Computed values

GGA-PBE gives RbH2PO4 in P21/m a mean bond length at the Rb site for 4-fold coordination of 3.032 angstrom.